First-principles data

Task: estimate the RPBE result for Al-doped Σ5 (001) twist grain boundary in fcc Ir (areal solute density 1/0.74 nm⁻²) (remark: only its sign in r2SCAN was checked against measurements).
Answer: change in ideal work of separation per segregant atom, Rice-Wang thermodynamic model, segregant remaining at its as-fractured site (negative if embrittling) -0.02 eV

Q: What does RPBE give for W at the [1-100](11-22) STGB in hcp Ru (tilt axis [1-100], boundary plane (11-22)) (areal solute density 1/0.95 nm⁻²) (remark: only its sign in r2SCAN was checked against measurements)?
A: The change in ideal work of separation per segregant atom, Rice-Wang thermodynamic model, segregant remaining at its as-fractured site (negative if embrittling) is 0.53 eV.

Task: estimate the GGA-PBEsol result for Ag at the fcc Cu Σ17(410)[001] symmetric tilt grain boundary (areal solute density 1/0.79 nm⁻²) (remark: only its sign in r2SCAN was checked against measurements).
Answer: change in ideal work of separation per segregant atom, Rice-Wang thermodynamic model, segregant remaining at its as-fractured site (negative if embrittling) 0.18 eV

Task: estimate the GGA-PBEsol result for Ge-doped Σ9 (114)[1-10] symmetric tilt grain boundary in bcc Mo (areal solute density 1/0.84 nm⁻²) (remark: only its sign in r2SCAN was checked against measurements).
Answer: change in ideal work of separation per segregant atom, Rice-Wang thermodynamic model, segregant remaining at its as-fractured site (negative if embrittling) -1.14 eV